Calculated properties

Mg3Zn4STe6 (R3m)
functional: GGA-PBEsol
harmonic mean of the directional hole effective masses: 0.330 m_0

Pb2SSe (P4mm, No. 99)
functional: GLLB-SC
harmonic mean of the directional hole effective masses: 0.150 m_0

ZrTi2Pt3Si3 (P3m1, No. 156), (0001)-plane biaxial strain: +2%
functional: HLE16
harmonic mean of the directional hole effective masses: 0.723 m_0

Cu2GaAlS4 (I-4, No. 82), uniaxially strained by +3% along [110]
functional: GGA-PBEsol
harmonic mean of the directional hole effective masses: 0.506 m_0
strain energy per atom: 4.869 meV atom⁻¹
uniaxial stress σ (positive in tension): 2.930 GPa